Computed values

BaSe2S (P21) by diffusion Monte Carlo on cohesion (with LDA's fixed nodes, against r2SCAN+rVV10) => ΔE_coh (DMC − DFT) -0.22 eV per atom
Li4BeF6 (P-1) by r²SCAN => crystal density 2.42 g/cm³, energy above the convex hull of competing phases 77 meV/atom, atomisation energy per atom 4.59 eV per atom
monoclinic CoAs2 by HSE06 => calculated band-gap energy 0.3 eV; vs measured: band gap = 0.35 eV (thermal gap, approximate)
Ti2TaMo2 (#166) by r2SCAN+rVV10 => cell volume per atom 16 Å3/atom
BaSiTeO6 (P312) by r2SCAN+rVV10 => cell volume per atom 14 Å3/atom
Fe5Ge2 (#12) by r2SCAN+DMFT at 600 K with a fixed double counting => magnetic-ion character at the poorer band edge in DMFT, set to 0 if gapless or if a wide band determines the gap 0.00 %, average long-lived magnetic moment of the Fe atoms from DMFT 1.53 Bohr magnetons
ZnGaAlO4(001) (#74) by r²SCAN => surface energy γ 1.4 J m⁻²
GeSiON2 (#8) by HSE06 => calculated Eg (direct) 5.26 eV, calculated band gap including spin-orbit coupling 5.26 eV
K2SrCd2O4 (#12) by r²SCAN => net magnetization 0.0 μB/atom
Co6Al5Si (#65) by r²SCAN => largest site-resolved magnetic moment 0.68 Bohr magnetons, volume magnetization μ0M 0.00 T, abs((N_↑ − N_↓)/(N_↑ + N_↓)) at EF 0.00 %, energetic preference for ferromagnetism over the lowest-lying alternative ordering -23 meV per magnetic atom
Ra2Ag2O5 (#33) by r2SCAN+U+rVV10 => compression modulus 37 GPa
Rb2Pb2O3(310) (#199) by r2SCAN+rVV10 => surface energy γ 0.5 J m⁻²
RaSrNBr (R-3m) by AFQMC on cohesion (against r2SCAN+rVV10) => AFQMC correction to the cohesive energy -0.17 eV per atom
ThTc2Si2 (#139) by r2SCAN+Gutzwiller => Gutzwiller mass enhancement m*/m 1.04, Gutzwiller rms local moment √⟨m_z²⟩ at the most magnetic site 1.60 Bohr magnetons
Heusler Pd2MnAl (Fm-3m) by r²SCAN => rigidity modulus 40 GPa, Young's modulus of elasticity 111 GPa
V2Mo2O11 (C2/m) by r2SCAN+U (remark: not an altermagnet) => degree of spin polarisation of a current flowing in the best direction 0.00 %, largest altermagnetic band splitting 0.00 eV, average altermagnetic spin splitting 0.000 eV
Ir3Si2 (#164) by anisotropic Eliashberg theory in r2SCAN => r2SCAN superconducting critical temperature from the anisotropic Eliashberg equations 0.0 K
BaLa2Ta2N6(105) (#139) by r²SCAN => surface energy γ 0.9 J m⁻²
SrAl2Sb2O7 (#155) by r²SCAN => rigidity modulus 27 GPa, Young's modulus of elasticity 72 GPa
BiO2 (C2/c) by r2SCAN+rVV10 => crystal density 9.54 g/cm³, energy above the convex hull of competing phases -13 meV/atom, atomisation energy per atom 3.92 eV per atom
Ti3ON (#161) by PBEsol+DMFT at 600 K => magnetic-ion character at the poorer band edge in DMFT, set to 0 if gapless or if a wide band determines the gap 0.00 %
Sr3SbBr3 (Pm-3m) by r²SCAN => crystal density 3.90 g/cm³, energy above the convex hull of competing phases -6 meV/atom, atomisation energy per atom 3.74 eV per atom
Fe3Sn2 (R-3m), (0001) surface by PBEsol => surface energy γ 1.1 J m⁻²
Sr2NBr (#166) by diffusion Monte Carlo on cohesion (with LDA's fixed nodes) => DMC atomization energy per atom 3.91 eV per atom
TmNi2Al3 (#191) by r2SCAN+DMFT at 600 K with a fixed double counting, paramagnetic (remark: 4f levels left out; 4f moments left out) => DMFT spectral gap in the paramagnetic state 0.0 eV, mass enhancement m*/m from DFT+DMFT 1.10, γ per formula unit (DMFT) 5.2 mJ/(mol K²), largest single-axis instantaneous local moment from dynamical mean-field theory 0.93 Bohr magnetons, largest long-lived local moment along one axis in paramagnetic DMFT 0.00 Bohr magnetons
Hf3Nb2Ga3(11-22) (#193) by r²SCAN => surface energy γ 2.2 J m⁻²
FeGa (#166) by r²SCAN => r2SCAN saturation magnetization μ_0M_s 1.04 T
orthorhombic CaMoO3 by PBEsol+DMFT at 600 K => magnetic-ion character at the poorer band edge in DMFT, set to 0 if gapless or if a wide band determines the gap 0.00 %
MgSn(BO3)2 (R-3) by the RPA on formation and cohesion (on r2SCAN's orbitals) => RPA atomization energy per atom 5.63 eV per atom
CaGd4O7 (#2) by HSE06 => calculated Eg (direct) 5.33 eV
Mn2FeB2 (#65) by r²SCAN => crystal density 6.86 g/cm³, energy above the convex hull of competing phases 67 meV/atom, atomisation energy per atom 5.01 eV per atom, DOS(EF) 0.42 per eV per atom
ScMoSi (#189) by r²SCAN => heat of formation -0.5 eV per atom